| Formula | System | Method | Result |
|---|---|---|---|
| two-atom system of uncharged Nb and Tl in free space | lowest electronic state found, spin-unrestricted | scalar-relativistic r²SCAN | expectation value of S² (0.35 Å apart) 0.48; expectation value of S² (0.4 Å apart) 2.01; expectation value of S² (0.45 Å apart) 2.83; expectation value of S² (0.5 Å apart) 2.24; expectation value of S² (0.6 Å apart) 2.01; expectation value of S² (0.7 Å apart) 2.01 |
| two-atom system of uncharged Zn and Cd in free space | lowest electronic state found, spin-unrestricted | scalar-relativistic r²SCAN | expectation value of S² (1.4 Å apart) 2.01; expectation value of S² (1.5 Å apart) 0.00; expectation value of S² (1.6 Å apart) 0.00; expectation value of S² (1.8 Å apart) 0.00; expectation value of S² (2 Å apart) 0.00; expectation value of S² (2.2 Å apart) 0.00 |
| two-atom system of uncharged Cl and As in free space | lowest electronic state found, spin-unrestricted | scalar-relativistic r²SCAN | expectation value of S² (1.8 Å apart) 2.01; expectation value of S² (2 Å apart) 2.01 |
| an isolated pair of neutral Al and Si atoms | lowest electronic state found, spin-unrestricted | scalar-relativistic r²SCAN | expectation value of S² (0.125 Å apart) 3.75; expectation value of S² (0.15 Å apart) 0.75; expectation value of S² (0.2 Å apart) 0.75; expectation value of S² (0.25 Å apart) 0.75; expectation value of S² (0.3 Å apart) 0.75; expectation value of S² (0.35 Å apart) 1.35 |